B2GP-PLYP-D3(BJ)//ωB97X-D3(BJ) gives the gas-phase dissociative ionization e⁻ + SiH(OEt)3 → Si(OEt)3⁺ + H + 2 e⁻ (remark: not checked against measurements) a reaction threshold energy from thermochemistry at 0 K of 9.76 eV. B2GP-PLYP-D3(BJ)//ωB97X-D3(BJ) gives the gas-phase dissociative ionization e⁻ + MgCp(NCO) → Mg(NCO)⁺ + Cp + 2 e⁻ (remark: not checked against measurements) a reaction threshold energy from thermochemistry at 0 K of 11.43 eV. B2GP-PLYP-D3(BJ)//ωB97X-D3(BJ) gives the reaction SiF2(NCO)(g) + e⁻ → SiF2(g) + NCO⁺(g) + 2e⁻ (remark: not checked against measurements) a reaction threshold energy from thermochemistry at 0 K of 14.84 eV. PBE0-D3(BJ)//ωB97X-D3(BJ) gives the process e⁻ + Mo(CO)3(NH3) → Mo(CO)2(NH3)⁻ + CO (DEA, gas phase) (remark: not checked against measurements) a reaction threshold energy from thermochemistry at 0 K of 2.00 eV. CCSD(T)//ωB97X-D3(BJ) gives the gas-phase DEA pathway from BCl2(OH) to the fragment anion OH⁻ and its neutral counterpart BCl2 (remark: not checked against measurements) a reaction threshold energy from thermochemistry at 0 K of 4.52 eV. r²SCAN-D4//ωB97X-D3(BJ) gives the gas-phase ion-pair formation e⁻ + acac → CH3C(O)CHCO⁻ + CH3⁺ + e⁻ (parent molecule: the neutral radical of the acetylacetonato ligand) (remark: not checked against measurements) a reaction threshold energy from thermochemistry at 0 K of 10.40 eV. ωB97M-V//ωB97X-D3(BJ) gives the gas-phase DI process e⁻ + CuF(NH2) → 2e⁻ + CuF⁺ + NH2 (remark: not checked against measurements) a reaction threshold energy from thermochemistry at 0 K of 12.94 eV. B2GP-PLYP-D3(BJ)//ωB97X-D3(BJ) predicts that the process GeHF2(g) + e⁻ → GeHF(g) + F⁺(g) + 2e⁻ (remark: not checked against measurements) has a reaction threshold energy from thermochemistry at 0 K of 21.22 eV.